First-principles data

| Formula | Space group | System | Functional | Remark | Result |
|---|---|---|---|---|---|
| orthorhombic YSi3N5 | P212121, orthorhombic | - | DFT-r2SCAN | - | ΔH_f -1.44 eV per atom |
| monoclinic TaZr2MnO8 | C2/m, monoclinic | - | r2SCAN+U | - | rms displacement of Mn along the a axis at 298 K 0.077 Å; rms displacement u_rms of Mn along [010] at T = 298 K 0.060 Å; root-mean-square displacement of manganese along the c axis at 298 K 0.069 Å; rms displacement of Zr along the a axis at 298 K 0.069 Å; rms displacement u_rms of Zr along [010] at T = 298 K 0.084 Å; root-mean-square displacement of zirconium along the c axis at 298 K 0.053 Å |
| rhombohedral InAgS2 | R-3m, rhombohedral | - | r2SCAN with spin–orbit coupling | The undoped crystal's own electrons and holes change the coefficient by 10 μV/K or more up to 10¹⁹ per cm³ at 600 K and up to 10²⁰ at 900 K, and the second set's often at heavier doping and lower temperature too. Those values, of which some even have their sign reversed, hang on the gap, and on giving electrons and holes the same relaxation time. r2SCAN usually makes a gap too narrow. HSE06 gives these bands a gap of 0.90 eV | S_a (undoped, 300 K) -171 μV/K; S_a (undoped, 600 K) -89 μV/K; S_a (undoped, 900 K) -57 μV/K; undoped c-axis Seebeck coefficient at 300 K 195 μV/K; undoped c-axis Seebeck coefficient at 600 K 115 μV/K; undoped c-axis Seebeck coefficient at 900 K 86 μV/K |
| rhombohedral SnSe2 | R-3m, rhombohedral | - | HSE06 with spin–orbit coupling | - | intrinsic electron or hole concentration at 600 K 2.1e+16 cm^-3; intrinsic electron or hole concentration at 900 K 8.4e+17 cm^-3 |
| La3BiO3 | C2/m | at 300 K | DFT-r2SCAN | - | force from third-order IFCs as % of that from second-order IFCs at classical thermal displacements 16; 100 × τ_4ph⁻¹/τ_total⁻¹ for heat-carrying modes 6; percentage contribution of tunneling to thermal conductivity 9 |
| γ-Y2Si2O7 | P21/c | - | DFT-r2SCAN | - | electron polaron coupling constant α 2.30; electron polaron binding energy 168 meV; electron-polaron mass m_pol 0.86 mₑ; hole Fröhlich coupling constant 5.07; E_b (hole polaron) 388 meV; m* (hole polaron) 14 mₑ |
| cubic Cu3CaBa4O9 | Pm-3n, cubic | - | DFT-r2SCAN | - | average on-site harmonic force constant for barium 93 N/m; average on-site harmonic force constant for calcium 183 N/m; average on-site harmonic force constant for copper 294 N/m; average on-site harmonic force constant for oxygen 134 N/m |
| orthorhombic Y2GeO5 | Pnma, orthorhombic | - | DFT-r2SCAN | - | rms displacement of O along the a axis at 298 K 0.078 Å; rms displacement u_rms of O along [010] at T = 298 K 0.071 Å; root-mean-square displacement of oxygen along the c axis at 298 K 0.080 Å |
| orthorhombic Ga2GeO5 | Pnnm, orthorhombic | hole carriers | HSE06 with spin–orbit coupling | The holes are so heavy that they may hop rather than move in bands, which the calculation assumes | thermoelectric power at 600 K and a carrier density of 1e+18 cm⁻³ 803 μV/K; thermoelectric power at 600 K and a carrier density of 1e+19 cm⁻³ 604 μV/K; thermoelectric power at 600 K and a carrier density of 1e+20 cm⁻³ 406 μV/K; thermoelectric power at 600 K and a carrier density of 1e+21 cm⁻³ 208 μV/K |
| monoclinic PdLa2CaO6 | P21/c, monoclinic | at a temperature of 600 K | DFT-r2SCAN | - | 50% quantile of the κ_L-weighted phonon frequency distribution for a 100 nm grain size 58 cm^-1; 90% quantile of the κ_L-weighted phonon frequency distribution for a 100 nm grain size 202 cm^-1 |
| chalcopyrite ZnGeP2 | I-42d | holes | r2SCAN with spin–orbit coupling | - | thermoelectric power at 600 K and a carrier density of 1e+18 cm⁻³ 607 μV/K; thermoelectric power at 600 K and a carrier density of 1e+19 cm⁻³ 410 μV/K; thermoelectric power at 600 K and a carrier density of 1e+20 cm⁻³ 227 μV/K; thermoelectric power at 600 K and a carrier density of 1e+21 cm⁻³ 82 μV/K |
| tetragonal Ni2MgLa2 | P4/mbm, tetragonal | Mg 2p3/2 core level | DFT-HSE06 | - | binding energy relative to the Fermi level 49.03 eV |
| BaP8 | P-1 | - | DFT-r2SCAN | - | effective LO phonon energy ħω_LO 16 meV |
| L12 Al3Y | - | electrons as charge carriers | r2SCAN with spin–orbit coupling | The undoped crystal's own electrons and holes change the coefficient by 10 μV/K or more up to 10²¹ per cm³ at 300 K, up to 10²¹ at 600 K and up to 10²¹ at 900 K, and the second set's often at heavier doping and lower temperature too. Those values hang on the overlap, and on giving electrons and holes the same relaxation time. r2SCAN can close a real gap. HSE06 gives these bands no gap | max. power factor/τ (T = 600 K) 0.011 ×10¹⁰ W/(m K² s); max. power factor/τ (T = 900 K) 0.16 ×10¹⁰ W/(m K² s) |
| trigonal SnMgTeO6 | P321, trigonal | - | DFT-r2SCAN | - | mean phonon frequency ⟨ω⟩ for Mg atoms 285 cm^-1; mean phonon frequency ⟨ω⟩ for Sn atoms 211 cm^-1; mean phonon frequency ⟨ω⟩ for Te atoms 265 cm^-1; mean phonon frequency ⟨ω⟩ for O atoms 484 cm^-1 |
| tetragonal Al3CuLa | I4mm, tetragonal | - | DFT-r2SCAN | - | percentage change in lattice constant a for a volume change of 1% 0.34; percent change in lattice parameter c per 1% change in volume 0.32 |